a free-standing (001) film of 6 cation layers cut from monoclinic (P21/c) ZrO2, 2×1 cell, bare, doped with 1 Ca for Zr and 1 O vacancy per 54 Å² cell, dopants in the outermost cation layer by r²SCAN+rVV10 (remark: this method missed its lab check; the doped film is only metastable with the dopants in the middle) -> Ca segregation energy relative to the film center, negative when favorable -1.722 eV per Ca